1. MgZn₂S₂Te (100) surface in Imm2, 10.0 Å slab: TASK VBM depth below vacuum 5.37 eV
2. MgAc2O4 in I4/mmm, (100) surface, 9.8 Å film: DFT-PBEsol calculated direct band gap 2.029 eV
3. Co₂Zn₂Ga in P4/mbm: DFT-r2SCAN DOS near EF (about ±0.2 eV) 0.379 states/eV per atom, G_VRH 61.76 GPa, Young's modulus (Voigt–Reuss–Hill average) 162.5 GPa, C11 234.4 GPa, C12 148.3 GPa, C13 98.87 GPa
4. Ti₃AlP in Cmcm: DFT-r2SCAN V/N 16.7 Å³ per atom
5. BaSr₂Te₃ in C2/c: DFT (LDA) (remark: doubtful) CBM effective mass 0.36 m_0
6. RbK4CuSb2 in R-3m, (11-20) surface, 11.8 Å film: HSEsol VBM depth below vacuum 2.74 eV
7. Mo₂Ni (101) surface in I4/mcm, 3.7 Å slab: DFT-r2SCAN surface formation energy 2.72 J m-2
8. PbO₂ in Pnma: mTASK (remark: doubtful: the average over energy may be far from the value at the Fermi level itself, and can even change the other way) DOS near EF (about ±0.4 eV) 0.356 states/eV per atom
9. MgGeP₂ in I-42d, Ni on the Ge site (NiGe), 1-in-8 replacement: PET-OMat-S+D3(BJ) (machine-learned potential) substitutional energy 1.69 eV
10. VMoFe2 in P4/mmm: DFT-r2SCAN formation energy 0.20 eV per atom
11. PbMn₂I₆ in C2/m, free-standing 2D crystal, 1L: MS0 (remark: doubtful: it includes the strain energy of another functional's geometry) formation energy -0.75 eV per atom
12. InAl2P2As in Cm, (010) surface, 4.0 Å film: DFT-HSE06 mean nearest-neighbor separation 2.348 Å, film thickness (nucleus to nucleus) 2.712 Å, min. internuclear distance 2.286 Å
13. CdPo (110) surface in F-43m, 7.1 Å slab: DFT-HSE06 electron affinity (EA) 3.75 eV
14. Sr₂Pd₄ZnSi₃ in P-4m2, Sb on the Si site (SbSi) (4-fold site), 1-in-12 replacement: rev-vdW-DF2 (remark: doubtful: it includes the strain energy of another functional's geometry) substitutional energy -0.29 eV
15. AgNi₂GaF₈ in Cmmm: rMS-RPBEl largest atomic spin magnetic moment 1.746 Bohr magnetons
16. HfSnO₄ in Pmmm, neutral O vacancy defect (VO) (next to 1 Hf and 2 Sn), 24-atom cell, μi = μi(pure element): DFT-PBEsol defect formation energy 4.35 eV